Computed values

Compound	Space group	Case	Method	Remark	Result
monoclinic LaBi3Se6	P21/m, monoclinic	electron self-trapping	r²SCAN+rVV10	no self-trapped carrier was found	E_trap 0.00 eV
cubic SrMgNiH4	P213, cubic	electron self-trapping	r2SCAN meta-GGA	no self-trapped carrier was found	E_trap 0.00 eV
hexagonal Ag2HfF6	P-62m, hexagonal	electron self-trapping	r2SCAN meta-GGA	no self-trapped carrier was found	E_trap 0.00 eV
rhombohedral CaSi(BO3)2	R-3, rhombohedral	electron self-trapping	r2SCAN meta-GGA	-	E_trap 1.11 eV; level position below the CBM 3.56 eV; energy cost of the lattice distortion 2.45 eV; hopping activation energy E_a 0.71 eV
tetragonal AgMgAsO4	I-4, tetragonal	electron self-trapping	r2SCAN meta-GGA	no self-trapped carrier was found	E_trap 0.00 eV
hexagonal ScAlCO	P63mc, hexagonal	self-trapped hole polaron	r2SCAN meta-GGA	no self-trapped carrier was found	E_trap 0.00 eV
orthorhombic Li4CaB10O16(OH)4	Pnc2, orthorhombic	electron self-trapping	r2SCAN meta-GGA	-	E_trap 0.99 eV; level position below the CBM 3.42 eV; energy cost of the lattice distortion 2.43 eV; hopping activation energy E_a 0.99 eV
orthorhombic CuPdSbS3	P212121, orthorhombic	self-trapped hole polaron	r2SCAN meta-GGA	no self-trapped carrier was found	E_trap 0.00 eV
tetragonal Li5TlO4	P42/nmc, tetragonal	self-trapped hole polaron	r2SCAN meta-GGA	-	E_trap 0.46 eV; energy level above the valence band maximum 1.73 eV; energy cost of the lattice distortion 1.27 eV
rhombohedral Cu4Zr7S16	R3m, rhombohedral	electron self-trapping	r2SCAN meta-GGA	no self-trapped carrier was found	E_trap 0.00 eV
orthorhombic Mg2(SeO3)F2	Pnma, orthorhombic	self-trapped hole polaron	r2SCAN meta-GGA	-	E_trap 0.90 eV; energy level above the valence band maximum 2.20 eV; energy cost of the lattice distortion 1.30 eV; hopping activation energy E_a 0.34 eV
rhombohedral KZn4P3	R-3m, rhombohedral	self-trapped hole polaron	r2SCAN meta-GGA	no self-trapped carrier was found	E_trap 0.00 eV
orthorhombic Ba3SnTeS4	Cmcm, orthorhombic	electron self-trapping	r²SCAN+rVV10	-	E_trap 0.37 eV; level position below the CBM 1.60 eV; energy cost of the lattice distortion 1.23 eV
triclinic Na4PbO4	P-1, triclinic	electron self-trapping	r2SCAN meta-GGA	no self-trapped carrier was found	E_trap 0.00 eV
CsYCdSe3	Cmcm	self-trapped hole	r²SCAN+rVV10	-	E_trap 0.10 eV; energy level above the valence band maximum 0.99 eV; energy cost of the lattice distortion 0.89 eV
BaAgAs	P63/mmc	self-trapped electron	r²SCAN+rVV10	no self-trapped carrier was found	E_trap 0.00 eV
tetragonal BaZrN2	P4/nmm, tetragonal	electron self-trapping	r2SCAN meta-GGA	no self-trapped carrier was found	E_trap 0.00 eV
half-Heusler ZrRhSb	-	self-trapped hole polaron	r2SCAN meta-GGA	no self-trapped carrier was found	E_trap 0.00 eV
orthorhombic HgZn3Te4	Pmn21, orthorhombic	self-trapped hole polaron	r²SCAN+rVV10	no self-trapped carrier was found	E_trap 0.00 eV
tetragonal Zn5SeS4	I-4m2, tetragonal	electron self-trapping	r2SCAN meta-GGA	no self-trapped carrier was found	E_trap 0.00 eV
barytocalcite BaCa(CO3)2	-	electron self-trapping	r2SCAN meta-GGA	-	E_trap 1.86 eV; level position below the CBM 4.46 eV; energy cost of the lattice distortion 2.60 eV; hopping activation energy E_a 1.05 eV
tetragonal WOF4	I4, tetragonal	self-trapped hole polaron	r²SCAN+rVV10	-	E_trap 1.14 eV; energy level above the valence band maximum 3.24 eV; energy cost of the lattice distortion 2.10 eV; hopping activation energy E_a 0.67 eV
tetragonal AgMg2InS4	I-42m, tetragonal	electron self-trapping	r2SCAN meta-GGA	no self-trapped carrier was found	E_trap 0.00 eV
orthorhombic RhSbS3	Pnma, orthorhombic	electron self-trapping	r2SCAN meta-GGA	no self-trapped carrier was found	E_trap 0.00 eV